DFT results

Q: What does r2SCAN give for NaSnN (P6₃mc)?
A: The incompressibility is 60 GPa.

Q: What does r2SCAN give for FeVN₂ (P6₃/mmc)?
A: The incompressibility is 203 GPa.